Calculated properties

A (111) slab of Tl3Sr (approximately 8 Å thick) was studied in GGA-PBEsol (remark: doubtful: the k-mesh, or the interpolation on it, may be too coarse), where its density of states within about 0.2 eV of the Fermi level equals 0.760 states/eV per atom.
Within GGA-PBEsol, an Al3NiTa2(10-10) slab [P63/mmc] (film thickness 4.4 Å) is found to have a density of states within about 0.2 eV of the Fermi level of 0.913 states/eV per atom.
The (110) surface of Co3Al [Fm-3m] (5.9 Å film) was studied in HISS (remark: doubtful: the cells may be in different spin or electronic states, so their differences needn't come from the stated change), where its density of states within about 0.2 eV of the Fermi level equals 0.236 states/eV per atom, its spin polarisation near the Fermi level equals 30.10 % and its largest spin moment on one atom equals 2.138 μB.
InZnRhZr [F-43m] was studied in HSE, where its density of states within about 0.2 eV of the Fermi level equals 0.316 states/eV per atom and its mean Fermi velocity equals 2.951 10⁵ m/s.
AlYMg [P-62m] was studied in HSE12s, where its density of states within about 0.2 eV of the Fermi level equals 0.176 states/eV per atom.
The (11-20) surface of SrAu2Ga2Sn [P-3m1] (6.8 Å film) was studied in r²SCAN, where its density of states within about 0.2 eV of the Fermi level equals 0.404 states/eV per atom.
AuRhNb [I4mm] was studied in DFT-LDA, where its density of states within about 0.2 eV of the Fermi level equals 0.649 states/eV per atom and its mean Fermi velocity equals 3.466 10⁵ m/s.
Ti4RuAlN2 [P-6m2] was studied in optPBE-vdW, where its density of states within about 0.2 eV of the Fermi level equals 0.604 states/eV per atom.
Within HISS, the (10-11) surface of Ag4Sn2Se5 [R-3m] (3.6 Å film) is found to have a density of states within about 0.2 eV of the Fermi level of 0.471 states/eV per atom.
Within GGA-PBEsol, a Pt4Sr2Si3(100) slab [I-4m2] (film thickness 8.3 Å) is found to have a density of states within about 0.2 eV of the Fermi level of 0.526 states/eV per atom.
Within AM05, a Mo3Nb2Ti(010) slab [Amm2] (film thickness 9.1 Å) is found to have a density of states within about 0.2 eV of the Fermi level of 1.043 states/eV per atom.
Within N12, inverse Heusler Mn2CoGa [F-43m] (remark: doubtful) is found to have a density of states within about 0.2 eV of the Fermi level of 0.326 states/eV per atom, a mean Fermi velocity of 1.680 10⁵ m/s, a spin polarisation near the Fermi level of 73.55 % and a largest spin moment on one atom of 2.397 μB.